Calculated properties

[HSE06] wurtzite GaN [P63mc], Fe on Ga's site next to a vacancy of N, charge +3, spin 5/2, about C3v symmetry, nucleus: Ga with 4 N at 1.91 to 2.00 Å and 1 Fe at 2.71 Å, 2.71 Å from the atom with the most spin, mean of 3 alike (remark: the isotropic part lacks core polarization): principal ⁶⁹Ga hyperfine value (smallest in size) = 0.58 MHz, principal ⁶⁹Ga hyperfine value (middle in size) = 1.47 MHz, principal ⁶⁹Ga hyperfine value (largest in size) = 3.85 MHz